At the HSE06 level, substitutional magnesium on the silicon site (Mg_Si) in beta-silicon nitride (P63/m, No. 176) (charge -1, spin 1/2, about Cs symmetry, nucleus: N with 3 Si at 1.74 to 1.77 Å, 2.85 Å from the atom with the most spin, mean of 2 alike) shows a ¹⁴N isotropic hyperfine coupling constant of 5.72 MHz, a nitrogen-14 anisotropic hyperfine parameter (A∥ − a)/2 of 4.65 MHz, a ¹⁴N NQCC of -1.55 MHz, an asymmetry parameter η of 0.08, a net unpaired spin inside the atomic Voronoi polyhedron of 0.080 electrons and a spin-up minus spin-down s occupation in the atom's PAW sphere of 0.003 electrons.

At the LAK on r2SCAN geometries level, an O atom (neighbours In at 2.12 Å (which has 5 O), In at 2.13 Å (5 O), In at 2.17 Å (5 O); 2.41 Å from the defect) at an O vacancy (charge +1; the missing O was bonded to 3 In and 1 Zn; nearest metals Zn at 1.9 Å, In at 2.1 Å, In at 2.2 Å, In at 2.8 Å and Zn at 3.0 Å) in In-Ga-Zn oxide (amorphous, 5:1:3 metal atomic ratio) (remark: not checked against measurements; a learned potential made the glass; it may ionize in a larger cell; this form is never the stable one in HSE06) shows an isotropic hyperfine interaction constant of the ¹⁷O nucleus of -63.2 MHz, a principal ¹⁷O hyperfine coupling constant of smallest magnitude of -56.6 MHz, an intermediate-magnitude principal value of the ¹⁷O hyperfine tensor of -56.6 MHz and a largest-magnitude principal value of the ¹⁷O hyperfine tensor of -76.4 MHz.

At the ωB97X-D3(BJ) level, gaseous CoH(CO) (name: carbonylhydridocobalt) shows a ZPVE of 0.371 eV, a minimum harmonic frequency ω_min of 240 1/cm and a highest ν_harm of 2180 1/cm.

At the PW6B95-D3(BJ)//ωB97X-D3(BJ) level, the gas-phase oxidative addition Ru(tmm)(CO)2 + CH3OH → RuH(CH3O)(tmm)(CO)2 (tmm: trimethylenemethane) (remark: the same calculation in ωB97M-V missed its lab check on activation energies) shows a H(TS) − H(separated reactants) at 298 K on the singlet (S = 0) surface of 99.9 kJ/mol.

According to LC-ωPBE-D3(BJ)/SMD//B3LYP-D4, the aqueous cleavage of the Zr-O bond of Zr(OH)3-OSi(OH)3 (a cluster model of a silicate of Zr) by H3PO4 (3 further explicit waters, etchant at 1 mol/L, a path on which the metal first binds the new group) (remark: this method missed its lab check; in ωB97M-V/SMD it lies below a neighboring minimum, so is no barrier from that side; includes the metal's uptake of water; the metal may hold too few waters; forms with a further bridge, which can be much lower, were left out) has a ΔG‡ of TS2 (2 H transfers) measured from the separated reactants at 25 °C of -50.3 kJ/mol.

At the r2SCAN level, Al substituting for Cu at the coincidence interface of Al-terminated θ-CuAl2(001) with Ti(0001) (substituting on the most compressed Cu site, one antisite atom per 1.08 nm², matched at 3:15 surface cells, rotated by 15°, Ti strained by 0.1% and -3.6%) (remark: not checked against measurements; an idealized interface, with no sites tried inside the Ti; the partner has distorted; the host has moments that may be an artifact; the interface was relaxed in a higher electronic state; the antisite atom relaxes over 1 Å off that site) shows an impurity segregation energy with respect to a substitutional lattice site in bulk CuAl2 (negative if bound) of -0.60 eV.

At the HSE06 ΔSCF on r2SCAN geometries level, an O atom (neighbours Ga at 1.82 Å (which has 4 O), Zn at 1.94 Å (4 O), Zn at 2.08 Å (5 O)) in amorphous In-Ga-Zn oxide (In:Ga:Zn = 1:1:4) (defect-free, quenched sample 1) (remark: not checked against measurements; a learned potential made the glass) shows an O 1s core-level binding energy shift relative to the O average in the defect-free film of -0.19 eV.

At the B2GP-PLYP-D3(BJ)//ωB97X-D3(BJ) level, the gas-phase dissociation PH2(OEt) → PH2 + OEt (remark: not checked against measurements; a structure keeps a stray imaginary mode) shows a bond dissociation energy D_0 of 3.34 eV.

At the PBEsol on r2SCAN geometries level, an interstitial Sb in OSG (SiCOH) (a quarter of bridging linkages CH2) (q = 0, average of the lowest-energy sites of the cells) (remark: not checked against measurements; the glass is a bond-switching model) shows a solution energy with bulk antimony as the reference state of 2.31 eV and a solution energy (atomic Sb reference) of -0.79 eV.

According to RPBE, zirconium mononitride (Fm-3m, No. 225) (shear plane (111), shear direction [11-2], remaining stresses zero) (remark: not checked against measurements; in r2SCAN an instability sets in before the peak) has a γ_eng at τ_peak of 42 %.

According to r2SCAN + Landauer transport, an interlayer of chlorine (11.5 atoms/nm²) sandwiched between the Al-terminated and Al2-terminated (110) surfaces of θ-phase CuAl2 (bottom layer named first, in-plane close-packed directions parallel) (remark: this method missed its lab check on sharp joins of pure metals; an idealized interface; may not be converged; tunneling, so only an order of magnitude; a lower structure may exist) has an area-specific resistance of 2260 fΩ m², a mean electron reflectance of 100 % and a Landauer G/A of 0.0004425 ×10¹⁵ S/m².

At the harmonic transition-state theory on RPBE//rev-vdW-DF2 level, the reaction SiH2F* → SiH2* + F* on Si-terminated CoSi2(111) shows a log10 of the rate constant of the forward reaction in s⁻¹ at 200 °C of 7.6, a log10 of the rate constant of the forward reaction in s⁻¹ at 300 °C of 8.4, a log10 of the rate constant of the forward reaction in s⁻¹ at 400 °C of 9.0 and a log10(k_rev/s⁻¹) at 300 °C, per site at unit coverages of 9.5.

According to r2SCAN+rVV10, a free-standing Hf0.5Zr0.5O2 slab (parent phase: antipolar orthorhombic Pbca, orientation: (201), cation layers: 7) (clean slab, Hf and Zr on alternating planes, indexed to a 10.0 × 5.2 × 5.1 Å bulk cell) (remark: not checked against measurements) has a mean M–(μ_2-O) bond distance on the face with the higher vacuum energy level of 2.05 Å, a mean Bader charge on O atoms coordinated to 2 cations on the higher-vacuum-level face of -1.32 e, a mean M–(μ_3-O) bond distance on the face with the higher vacuum energy level of 2.13 Å and a mean Bader charge on O atoms coordinated to 3 cations on the higher-vacuum-level face of -1.31 e.

According to r2SCAN+rVV10, the reaction Si (adatom) + Ga (top layer) → Si (top layer) + Ga (adatom) (an adatom's exchange into the top layer) on clean GaN(11-20) surface (1.14 nm² surface cell) (remark: not checked against measurements) has a ΔrE of -2.15 eV.

At the HSE06 level, an O vacancy with added NH near the interface of amorphous Al2O3 on amorphous InGaZnO4 (0.6 Å into the amorphous Al2O3 from interface 1) (remark: one site in one model; the passivant doesn't stay bonded at the defect; this method missed its lab check) shows an isotropic 14N hyperfine splitting constant of the atom bearing the most spin density, in the +1 charge state of 19.2 MHz.

According to r2SCAN, an isolated [110] wire in vacuum, 0.61 nm in diameter, of nickel monoaluminide (Pm-3m, No. 221) (10 atoms per unit cell, composition Al5Ni5) (remark: magnetic here, unlike the bulk, perhaps spuriously) has an average bond length change upon relaxation from the ideal cut of -2.8 % and a maximum internuclear distance across the wire of 4.7 Å.

According to optB86b-vdW on r2SCAN geometries, vacancy-assisted cobalt migration in dimolybdenum nitride (I41/amd, No. 141) (Mo sublattice, paired with V_Mo, rich limits at the elemental references or the onset of spontaneous vacancy formation, other compounds not considered) (remark: the same calculation in r2SCAN missed its lab check; the host's order may not be its lowest; the perfect host can distort, which makes this less sure; may not be converged with the cell's size; a lower path may be missing; diffusion in real samples may be far faster) has an activation energy of diffusion with equilibrium vacancies, Mo-rich of 2.79 eV and an activation energy of diffusion with equilibrium vacancies, N-rich of 2.54 eV.

According to r2SCAN+rVV10, N_S in free-standing monolayer GaS has a favored charge state with the Fermi energy at the gap centre of -1 e.

At the HSE06 ΔSCF on r2SCAN geometries level, a Zn atom (neighbours O at 1.95, 1.96 and 2.06 Å; H at 1.69 Å; nearest metal Zn at 2.74 Å; 1.69 Å from the defect) at an O vacancy holding one H (charge +1; as H on metal; the missing O was bonded to 2 In and 2 Zn; nearest metals Zn at 2.2 Å, In at 2.2 Å, Zn at 2.6 Å, Zn at 2.6 Å and In at 2.7 Å) in In-Ga-Zn oxide (amorphous, 5:1:6 metal atomic ratio) (remark: not checked against measurements; a learned potential made the glass; without the cell's charged background, about 0.2 eV higher per unit of positive charge) shows a Zn 2p core-level binding energy shift relative to the Zn average in the defect-free film of 0.30 eV.

According to r2SCAN+rVV10, the reaction Ga* + 3 F* + 3 CH4(g) → Ga vacancy + Ga(CH3)3(g) + 3 HF(g) at a top Ga atom (originally bonded to 3 F and 2 O) on surface-fluorinated β-Ga2O3(010), 11.6 F nm⁻² (1.37 nm² surface cell) (remark: this method missed its lab check on which materials etch; the surface is metastable, as it has a lower form) has an overall reaction energy, normalized per atom removed of 8.01 eV.

At the r2SCAN+rVV10 level, a surface P atom (bonded to In, and to 3 O of the adsorbate; 1.9 Å below the adsorbate-free surface's top heavy atom) beside reacted O3 (split into 3 × O (on In and P)) on bare InP(110) surface (adsorption density 0.68 nm⁻²) (remark: other products may be lower) shows a P–In bond length of 2.52 Å, a shortest surface–adsorbate P–O distance of 1.54 Å and a max. P-O bond length (substrate-adsorbate) of 1.58 Å.

At the ωB97M-V/SMD//B3LYP-D4 with no outer waters level, the [Ta(CH3O3S)(OH)4(H2O)] species in an aqueous medium (distorted octahedral, singlet, ligand bound by 1 sulfuryl O; ligand, in any protonation state: methanesulfonate) shows a net atomic charge of tantalum from intrinsic atomic orbitals of 1.99 e, an intrinsic atomic orbital charge on the methanesulfonate ligand of -0.66 e, an average intrinsic atomic orbital (IAO) charge per OH ligand of -0.38 e, a net charge of the inner-sphere water molecule in the intrinsic atomic orbital basis of 0.19 e and an intrinsic atomic orbital (IAO) charge of the most positive hydrogen of 0.444 e.

According to rev-vdW-DF2, the reaction acac* → CH3C(CH)O* + CH3CO* on Al/Rh-terminated RhAl(110) (acac: acetylacetonate) has a d(C–C) at the saddle point for the bond being cleaved of 2.08 Å, a TS imaginary mode frequency with a frozen slab (absolute value) of 165 1/cm, a Bader charge on the adsorbate in the transition state (net) of -1.60 e and a zero-point energy correction to the forward activation energy of -0.05 eV.

At the optB88-vdW//rev-vdW-DF2 level, dissociation of adsorbed C2H2 into 2 adsorbed CH on Ni(111) (remark: not checked against measurements) shows a reaction energy with each species adsorbed separately of 0.28 eV.

According to harmonic transition-state theory on RPBE//rev-vdW-DF2, the reaction Ru(chd)(CO)3* → Ru(chd)(CO)2* + CO* on Ru(0001) precovered with 7.5 H per nm² (1.59 nm² cell, chd: 1,3-cyclohexadiene) (remark: may be too fast, as any rise to the separated fragments isn't counted) has a log10 of the rate constant of the forward reaction in s⁻¹ at 200 °C of 12.3, a log10 of the rate constant of the forward reaction in s⁻¹ at 300 °C of 12.5, a log10 of the rate constant of the forward reaction in s⁻¹ at 400 °C of 12.6 and a log10 of the reactive sticking coefficient at 300 °C, neglecting site blocking by the layer of -0.7.

According to PBEsol on r2SCAN geometries, Pd on Al's site in Al3Sc (Pm-3m) (rich limits set by the pure elements or spontaneous vacancies, ignoring other compounds) (remark: not checked against measurements) has a dissolution energy of Pd from bulk Pd (Al-rich) of -1.23 eV and a dissolution energy of Pd from bulk Pd (Sc-rich) of -1.86 eV.

According to r2SCAN, Pca2₁ Hf0.5Zr0.5O2 with 9.38% Cd on cation sites, compensated by vacancies on 4.69% of O sites (fully relaxed, single Zr15Hf14Cd3O61 SQS) (remark: the polar phase is strongly distorted; a more distorted form of the stress-free polar phase is lower; linear only in small fields) has a tr(ε^S)/3 (static, relative) of 31.0, an εa at fixed strain (static, long axis) of 23.4, an εb at fixed strain (static) of 30.7 and a static k value along the polar c axis at fixed strain of 38.8.

At the r2SCAN-D4//ωB97X-D3(BJ) level, the gas-phase silylation Pt(acac)2 + SiH4 → Pt(SiH3)(acac) + Hacac (Hacac: acetylacetone (enol), acac: acetylacetonate) (remark: not checked against measurements; a far lower saddle may exist) shows a TS enthalpy at 298 K relative to separated reactants (singlet pathway, step 2 of 2) of 38.6 kJ/mol.

According to TASK, an O vacancy near the interface of amorphous Al2O3 on amorphous SiO2 (4.5 Å into the amorphous SiO2 from interface 2, at a site bonded to 2 Si) (remark: one site in one model; not converged with the cell's size; the same calculation in HSE06 missed its lab check) has an Et − Ev (+2/0), a-Al2O3 of 2.34 eV.

According to DD-r2SCAN, substitutional boron on the silicon site (B_Si) in 4H-silicon carbide (P63mc, No. 186) (Si(h) site, total magnetization 1 μ_B (q = 0) and 0 μ_B (q = -1)) (remark: from an extrapolated curve; such barriers missed their lab check, and real ones can be far lower) has a Marcus barrier height for electron trapping at the defect with charge 0 of 1.05 eV, a classical hole trapping barrier from configuration-coordinate potential energy curves, defect charge -1 before capture of 0.02 eV and a Marcus barrier for hole capture in charge state -1 of 0.05 eV.

At the HSE06 + Boltzmann transport with a constant mean free path level, D022 Al3Hf (r2SCAN-relaxed structure) (remark: the same calculation in r2SCAN missed its lab check) shows an apparent charge-carrier density from the modulus of the mean Hall constant at 295 K of 2.62 ×10²² cm⁻³ and a μH/λ at 295 K (mean free path λ in nm) of 1.55 cm²/Vs.

At the rev-vdW-DF2 level, CH3NC adsorbed on Si-terminated MnP-type RhSi(011) (axes b < a < c) (remark: this method missed its lab check) shows a formation energy (gas-phase references: CH4, NH3, H2) of 2.79 eV.